Relaxed structures from a DFT study of N2H4 adsorbed on Mo(321) precovered with 12.6 NH per nm²

They can include metastable forms and reference structures, such as a clean host or a free molecule. Learned potentials proposed many of the starting structures, and made any amorphous part.

A slab (H18Mo66N16), relaxed in rev-vdW-DF2 with the first 30 atoms held:
100
Lattice="9.9571 0 0 -1.9914 11.1768 0 0 0 25" pbc="T T F"
Mo 0 0 6
Mo 7.966 1.863 6
Mo 5.974 3.726 6
Mo 3.983 5.588 6
Mo 1.991 7.451 6
Mo 0 9.314 6
Mo 2.987 0.532 6.841
Mo 0.996 2.395 6.841
Mo 8.961 4.258 6.841
Mo 6.97 6.121 6.841
Mo 4.978 7.983 6.841
Mo 2.987 9.846 6.841
Mo 5.974 1.065 7.683
Mo 3.983 2.927 7.683
Mo 1.991 4.79 7.683
Mo 0 6.653 7.683
Mo 7.966 8.516 7.683
Mo 5.974 10.379 7.683
Mo 8.961 1.597 8.525
Mo 6.97 3.46 8.525
Mo 4.978 5.322 8.525
Mo 2.987 7.185 8.525
Mo 0.996 9.048 8.525
Mo -0.996 10.911 8.525
Mo 3.983 0.266 9.366
Mo 1.991 2.129 9.366
Mo 0 3.992 9.366
Mo 7.966 5.854 9.366
Mo 5.974 7.717 9.366
Mo 3.983 9.58 9.366
Mo 6.968 0.809 10.19
Mo 4.97 2.667 10.191
Mo 2.977 4.531 10.188
Mo 0.985 6.399 10.186
Mo -1.006 8.266 10.181
Mo 6.963 10.128 10.195
Mo 0.005 1.325 11.046
Mo 5.968 5.04 11.049
Mo 3.987 6.903 11.043
Mo 2.002 8.764 11.039
Mo 0.005 10.635 11.039
Mo 7.96 3.188 11.053
Mo 4.991 0.002 11.905
Mo 2.992 1.872 11.9
Mo 0.997 3.749 11.925
Mo -0.994 5.625 11.907
Mo 6.981 7.47 11.914
Mo 4.991 9.342 11.909
Mo 8.046 0.538 12.793
Mo 6.076 2.335 12.799
Mo 4.045 4.207 12.796
Mo 2.073 6.061 12.805
Mo 0.099 7.967 12.781
Mo 8.07 9.832 12.777
Mo 0.985 1.155 13.639
Mo 9.023 3.083 13.62
Mo 6.932 4.857 13.629
Mo 4.936 6.741 13.628
Mo 2.953 8.617 13.623
Mo 0.989 10.452 13.615
N 5.249 3.471 14.295
N 3.34 5.41 14.298
N 1.297 7.221 14.287
N -0.815 8.966 14.342
N 7.178 10.87 14.322
N 7.136 1.488 14.398
Mo 3.721 1.82 14.422
Mo 7.725 7.421 14.371
Mo 5.714 9.312 14.362
Mo -0.248 5.604 14.505
Mo 3.753 11.136 14.526
Mo 1.769 3.736 14.601
N 2.303 0.494 15.094
N 0.313 2.385 15.123
N 8.262 4.275 15.108
N 6.306 6.154 15.098
N 4.32 8.024 15.104
N 2.299 9.835 15.128
H 7.471 2.006 15.224
H 5.213 3.668 15.305
H 3.315 5.473 15.326
H 1.402 7.322 15.307
H -0.587 9.328 15.279
H 7.357 11.161 15.294
N 3.078 2.952 15.953
N 0.926 4.967 15.977
H 2.092 0.345 16.09
H 0.06 2.197 16.104
H 8.078 4.083 16.102
H 6.074 5.995 16.085
H 4.064 7.836 16.079
H 2.064 9.605 16.102
N 5.663 0.564 16.75
H 2.655 2.591 16.82
H 6.3 1.362 16.887
H 0.603 4.64 16.897
H 4.721 0.902 16.981
H 4.729 10.108 17.184
N 3.976 10.637 17.65
H 4.343 11.007 18.535

A slab (H18Mo66N16), relaxed in rev-vdW-DF2 with the first 30 atoms held:
100
Lattice="9.9571 0 0 -1.9914 11.1768 0 0 0 25" pbc="T T F"
Mo 0 0 6
Mo 7.966 1.863 6
Mo 5.974 3.726 6
Mo 3.983 5.588 6
Mo 1.991 7.451 6
Mo 0 9.314 6
Mo 2.987 0.532 6.841
Mo 0.996 2.395 6.841
Mo 8.961 4.258 6.841
Mo 6.97 6.121 6.841
Mo 4.978 7.983 6.841
Mo 2.987 9.846 6.841
Mo 5.974 1.065 7.683
Mo 3.983 2.927 7.683
Mo 1.991 4.79 7.683
Mo 0 6.653 7.683
Mo 7.966 8.516 7.683
Mo 5.974 10.379 7.683
Mo 8.961 1.597 8.525
Mo 6.97 3.46 8.525
Mo 4.978 5.322 8.525
Mo 2.987 7.185 8.525
Mo 0.996 9.048 8.525
Mo -0.996 10.911 8.525
Mo 3.983 0.266 9.366
Mo 1.991 2.129 9.366
Mo 0 3.992 9.366
Mo 7.966 5.854 9.366
Mo 5.974 7.717 9.366
Mo 3.983 9.58 9.366
Mo 6.964 0.808 10.19
Mo 4.973 2.676 10.179
Mo 2.978 4.535 10.184
Mo 0.981 6.401 10.186
Mo -1.012 8.263 10.192
Mo 6.958 10.134 10.189
Mo -0.004 1.318 11.05
Mo 7.966 3.183 11.047
Mo 5.975 5.046 11.05
Mo 3.981 6.912 11.04
Mo 1.987 8.769 11.045
Mo -0.002 10.635 11.036
Mo 4.993 0.015 11.872
Mo 3.002 1.875 11.898
Mo 1.006 3.756 11.903
Mo -0.994 5.61 11.913
Mo 6.963 7.495 11.906
Mo 4.979 9.335 11.92
Mo 8.038 0.482 12.824
Mo 6.064 2.346 12.786
Mo 4.064 4.206 12.788
Mo 2.085 6.094 12.787
Mo 0.069 7.941 12.788
Mo 8.042 9.844 12.801
Mo 1.069 1.235 13.606
Mo 8.977 3.016 13.607
Mo 6.962 4.904 13.634
Mo 4.942 6.746 13.624
Mo 2.976 8.641 13.63
Mo 0.966 10.45 13.617
N 5.272 3.485 14.297
N 3.287 5.356 14.289
N 1.253 7.188 14.304
N -0.699 9.102 14.284
N 7.139 1.531 14.371
N 7.144 10.814 14.389
Mo 5.653 0.045 14.513
Mo 3.778 1.839 14.474
Mo 1.763 3.753 14.514
Mo -0.226 5.568 14.453
Mo 7.696 7.468 14.508
Mo 5.781 9.252 14.506
N 2.325 0.528 15.094
N 0.323 2.419 15.107
N 8.291 4.242 15.09
N 6.263 6.131 15.113
N 4.291 7.985 15.122
N 2.274 9.854 15.132
H 9.502 0.108 15.23
H 7.411 2.018 15.239
H 5.284 3.686 15.306
H 3.398 5.462 15.307
H 1.298 7.416 15.306
H -0.612 9.175 15.308
N 3.016 3.051 15.937
N -1.006 6.781 15.92
H 2.083 0.344 16.077
H 0.111 2.216 16.095
H 8.089 4.087 16.087
H 6.03 5.908 16.089
H 4.01 7.712 16.075
H 1.975 9.602 16.085
N 5.549 10.044 16.581
N 4.399 11.095 16.628
H 2.585 2.615 16.765
H 8.535 6.338 16.751
H 6.402 10.507 16.926
H 6.768 0.779 17.051
H 5.321 9.294 17.247
H 3.674 10.735 17.262

A slab (H18Mo66N16), relaxed in rev-vdW-DF2 with the first 30 atoms held:
100
Lattice="9.9571 0 0 -1.9914 11.1768 0 0 0 25" pbc="T T F"
Mo 0 0 6
Mo 7.966 1.863 6
Mo 5.974 3.726 6
Mo 3.983 5.588 6
Mo 1.991 7.451 6
Mo 0 9.314 6
Mo 2.987 0.532 6.841
Mo 0.996 2.395 6.841
Mo 8.961 4.258 6.841
Mo 6.97 6.121 6.841
Mo 4.978 7.983 6.841
Mo 2.987 9.846 6.841
Mo 5.974 1.065 7.683
Mo 3.983 2.927 7.683
Mo 1.991 4.79 7.683
Mo 0 6.653 7.683
Mo 7.966 8.516 7.683
Mo 5.974 10.379 7.683
Mo 8.961 1.597 8.525
Mo 6.97 3.46 8.525
Mo 4.978 5.322 8.525
Mo 2.987 7.185 8.525
Mo 0.996 9.048 8.525
Mo -0.996 10.911 8.525
Mo 3.983 0.266 9.366
Mo 1.991 2.129 9.366
Mo 0 3.992 9.366
Mo 7.966 5.854 9.366
Mo 5.974 7.717 9.366
Mo 3.983 9.58 9.366
Mo 6.967 0.802 10.194
Mo 4.974 2.671 10.197
Mo 2.98 4.532 10.193
Mo 0.984 6.397 10.182
Mo -1.006 8.262 10.184
Mo 6.964 10.131 10.183
Mo 0.007 1.322 11.047
Mo 7.969 3.187 11.047
Mo 5.976 5.044 11.049
Mo 3.981 6.904 11.041
Mo 1.994 8.76 11.044
Mo 0.012 10.637 11.039
Mo 4.996 0.015 11.913
Mo 2.989 1.885 11.91
Mo 1.01 3.746 11.929
Mo -0.986 5.594 11.888
Mo 6.97 7.482 11.919
Mo 4.987 9.33 11.921
Mo 8.068 0.52 12.784
Mo 6.076 2.372 12.772
Mo 4.048 4.222 12.817
Mo 2.089 6.075 12.807
Mo 0.055 7.933 12.783
Mo 8.063 9.835 12.786
Mo 1.032 1.214 13.64
Mo 8.98 3.006 13.624
Mo 6.952 4.899 13.648
Mo 4.971 6.754 13.622
Mo 2.951 8.597 13.618
Mo 0.949 10.428 13.615
N 7.138 1.511 14.347
N 5.303 3.514 14.287
N 1.201 7.155 14.316
N -0.729 9.07 14.301
N 7.147 10.824 14.349
Mo 3.769 1.804 14.443
N 3.218 5.305 14.361
Mo -0.271 5.568 14.395
Mo 5.739 9.29 14.382
Mo 3.707 11.168 14.394
Mo 7.708 7.476 14.509
Mo 1.786 3.729 14.62
N 2.324 0.501 15.093
N 0.309 2.389 15.147
N 8.278 4.239 15.089
N 6.274 6.151 15.124
N 4.312 8.026 15.099
N 2.315 9.861 15.107
H 9.395 0.024 15.272
H 7.348 1.923 15.268
H 5.256 3.607 15.312
H 3.547 5.663 15.271
H 1.275 7.507 15.279
H -0.606 9.21 15.314
N -0.999 6.775 15.949
N 3.131 2.942 15.968
H 2.111 0.341 16.085
H -0.003 2.159 16.099
H 8.154 4.089 16.099
H 6.026 5.934 16.098
H 4.1 7.877 16.093
H 2.072 9.696 16.09
H 0.698 5.736 16.61
N 1.266 4.863 16.665
H 8.431 6.276 16.682
H 2.838 2.489 16.846
H 2.236 5.102 16.923
H 1.108 3.146 17.662
N 0.634 4.054 17.686
H 0.823 4.466 18.607

A slab (H18Mo66N16), relaxed in rev-vdW-DF2 with the first 30 atoms held:
100
Lattice="9.9571 0 0 -1.9914 11.1768 0 0 0 25" pbc="T T F"
Mo 0 0 6
Mo 7.966 1.863 6
Mo 5.974 3.726 6
Mo 3.983 5.588 6
Mo 1.991 7.451 6
Mo 0 9.314 6
Mo 2.987 0.532 6.841
Mo 0.996 2.395 6.841
Mo 8.961 4.258 6.841
Mo 6.97 6.121 6.841
Mo 4.978 7.983 6.841
Mo 2.987 9.846 6.841
Mo 5.974 1.065 7.683
Mo 3.983 2.927 7.683
Mo 1.991 4.79 7.683
Mo 0 6.653 7.683
Mo 7.966 8.516 7.683
Mo 5.974 10.379 7.683
Mo 8.961 1.597 8.525
Mo 6.97 3.46 8.525
Mo 4.978 5.322 8.525
Mo 2.987 7.185 8.525
Mo 0.996 9.048 8.525
Mo -0.996 10.911 8.525
Mo 3.983 0.266 9.366
Mo 1.991 2.129 9.366
Mo 0 3.992 9.366
Mo 7.966 5.854 9.366
Mo 5.974 7.717 9.366
Mo 3.983 9.58 9.366
Mo 6.961 0.817 10.189
Mo 4.974 2.668 10.189
Mo 2.986 4.531 10.188
Mo 0.986 6.397 10.185
Mo -1.012 8.264 10.186
Mo 6.954 10.124 10.194
Mo 0.009 1.319 11.043
Mo 7.968 3.184 11.05
Mo 5.978 5.048 11.046
Mo 3.984 6.913 11.047
Mo 1.988 8.774 11.04
Mo -0.005 10.628 11.047
Mo 4.983 0.01 11.919
Mo 3.01 1.873 11.908
Mo 1.008 3.737 11.899
Mo -0.991 5.619 11.905
Mo 6.972 7.464 11.915
Mo 4.971 9.357 11.912
Mo 8.045 0.525 12.805
Mo 6.08 2.347 12.807
Mo 4.08 4.244 12.763
Mo 2.071 6.075 12.786
Mo 0.085 7.955 12.792
Mo 8.034 9.797 12.797
Mo 0.944 1.131 13.621
Mo 9.022 3.095 13.614
Mo 6.954 4.858 13.627
Mo 4.967 6.768 13.64
Mo 2.951 8.609 13.625
Mo 0.974 10.469 13.635
N 5.16 3.395 14.334
N 3.275 5.347 14.294
N 1.283 7.211 14.291
N -0.749 9.041 14.319
N 7.266 10.958 14.295
N 7.147 1.491 14.396
Mo 3.684 1.884 14.353
Mo 1.774 3.706 14.464
Mo -0.239 5.609 14.515
Mo 7.731 7.429 14.461
Mo 5.699 9.332 14.507
Mo 3.779 11.12 14.512
N 2.32 0.568 15.107
N 0.334 2.392 15.1
N 8.277 4.278 15.116
N 6.291 6.106 15.101
N 4.268 8 15.117
N 2.298 9.842 15.121
H 7.508 1.964 15.237
H 5.321 3.789 15.273
H 3.288 5.546 15.304
H 1.402 7.334 15.306
H -0.692 9.28 15.318
H 7.348 11.027 15.32
N 1.016 4.908 15.931
N 6.937 8.643 15.932
H 2.049 0.403 16.082
H 0.086 2.229 16.085
H 8.072 4.082 16.105
H 6.075 5.945 16.094
H 4.027 7.79 16.093
H 2.081 9.603 16.097
N 5.584 0.626 16.706
H 6.523 8.165 16.744
H 6.073 1.525 16.821
H 0.606 4.484 16.774
H 4.596 0.797 16.928
H 4.875 10.34 17.16
N 4.078 10.79 17.636
H 6.418 0.068 18.487

A slab (H18Mo66N16), relaxed in rev-vdW-DF2 with the first 30 atoms held:
100
Lattice="9.9571 0 0 -1.9914 11.1768 0 0 0 25" pbc="T T F"
Mo 0 0 6
Mo 7.966 1.863 6
Mo 5.974 3.726 6
Mo 3.983 5.588 6
Mo 1.991 7.451 6
Mo 0 9.314 6
Mo 2.987 0.532 6.841
Mo 0.996 2.395 6.841
Mo 8.961 4.258 6.841
Mo 6.97 6.121 6.841
Mo 4.978 7.983 6.841
Mo 2.987 9.846 6.841
Mo 5.974 1.065 7.683
Mo 3.983 2.927 7.683
Mo 1.991 4.79 7.683
Mo 0 6.653 7.683
Mo 7.966 8.516 7.683
Mo 5.974 10.379 7.683
Mo 8.961 1.597 8.525
Mo 6.97 3.46 8.525
Mo 4.978 5.322 8.525
Mo 2.987 7.185 8.525
Mo 0.996 9.048 8.525
Mo -0.996 10.911 8.525
Mo 3.983 0.266 9.366
Mo 1.991 2.129 9.366
Mo 0 3.992 9.366
Mo 7.966 5.854 9.366
Mo 5.974 7.717 9.366
Mo 3.983 9.58 9.366
Mo 6.965 0.803 10.194
Mo 4.974 2.674 10.185
Mo 2.979 4.533 10.187
Mo 0.982 6.398 10.187
Mo -1.007 8.261 10.19
Mo 6.959 10.133 10.184
Mo 0.006 1.321 11.044
Mo 7.964 3.187 11.049
Mo 3.981 6.91 11.039
Mo 1.994 8.765 11.045
Mo 0.005 10.635 11.04
Mo 5.977 5.044 11.052
Mo 4.991 0.013 11.905
Mo 2.999 1.869 11.892
Mo 1.003 3.746 11.911
Mo -0.995 5.609 11.918
Mo 6.968 7.488 11.911
Mo 4.982 9.336 11.916
Mo 8.052 0.52 12.798
Mo 6.079 2.345 12.792
Mo 4.055 4.213 12.784
Mo 2.084 6.081 12.793
Mo 0.07 7.94 12.79
Mo 8.062 9.836 12.786
Mo 1.022 1.205 13.632
Mo 8.979 3.018 13.621
Mo 6.963 4.905 13.637
Mo 4.946 6.736 13.627
Mo 2.943 8.615 13.632
Mo 0.978 10.447 13.623
N 5.233 3.449 14.297
N 3.272 5.341 14.303
N 1.268 7.201 14.308
N -0.724 9.074 14.291
N 7.154 10.831 14.347
N 7.154 1.516 14.382
Mo 3.747 1.831 14.413
Mo 5.731 9.287 14.379
Mo 1.765 3.742 14.524
Mo -0.227 5.572 14.458
Mo 7.709 7.461 14.502
Mo 3.741 11.156 14.521
N 2.322 0.519 15.094
N 0.318 2.416 15.127
N 8.29 4.249 15.096
N 6.265 6.14 15.117
N 4.307 8.016 15.102
N 2.298 9.843 15.134
H 7.463 2 15.241
H 9.404 0.018 15.274
H 5.262 3.704 15.293
H 3.402 5.489 15.314
H 1.281 7.395 15.319
H -0.596 9.204 15.304
N 3.027 3.018 15.936
N -1.008 6.777 15.923
H 2.093 0.346 16.081
H 0.088 2.211 16.11
H 8.098 4.108 16.097
H 6.035 5.936 16.098
H 4.061 7.827 16.08
H 2.071 9.619 16.111
H 2.536 2.559 16.718
N 5.685 0.561 16.755
H 8.543 6.345 16.764
H 6.307 1.37 16.896
H 4.738 0.879 16.992
H 4.773 10.112 17.169
N 4.022 10.633 17.646
H 4.397 11.004 18.527
